| compound | space group | case | theory | (+/0) donor level above the valence band [eV] | (+/0) donor level below the conduction band [eV] |
|---|---|---|---|---|---|
| ordered Mg$_{0.4}$Cd$_{0.6}$Se | I-4m2 | indium substitutional on cadmium (InCd), 4e Wyckoff site, (x, y, z) = (0, 0, 0.2) | r²SCAN+rVV10 with HSE06 band edges | 2.22 | 0.03 |